DFT results

SrIr2In2 (I4/mmm) was studied in r²SCAN, where its single-crystal elastic constant C33 equals 174.7 GPa, its single-crystal elastic constant C44 equals 36.51 GPa, its νH equals 0.359, its longitudinal sound velocity vl (polycrystalline) equals 3.837 km s⁻¹, its aggregate shear-wave velocity VS equals 1.799 km s⁻¹ and its Debye temperature from elastic wave velocities equals 213.4 K.
tetragonal DyMn2GeSi (No. 107) was studied in GGA-PBEsol, where its E_f equals -0.58 eV per atom.
Within PET-OMat-S (machine-learned potential), hexagonal Lu3ScB8 (No. 191) is found to have a Debye temperature from elastic wave velocities of 670.0 K.
Within GW (G0W0@r²SCAN), rhombohedral NaYSSe (No. 160) is found to have a calculated smallest valence-to-conduction band gap at the same k-point of 4.409 eV.
Within r²SCAN+D3(BJ)-ATM, trigonal Hf4PtS6Se4 (No. 156) is found to have a calculated smallest valence-to-conduction band gap at the same k-point of 1.380 eV.
Within WC, monoclinic K2PbTiTe4 (No. 10) is found to have a calculated band gap Eg of 0.00 eV.
monoclinic Li2YInSeS3 (No. 6) was studied in GW (G0W0@r²SCAN), where its calculated smallest valence-to-conduction band gap at the same k-point equals 2.382 eV.
Within LDA, monoclinic ordered Cu5Sn0.5Ge0.5 (No. 12) (remark: doubtful: it includes the strain energy of another functional's geometry) is found to have an E_f of 0.02 eV per atom.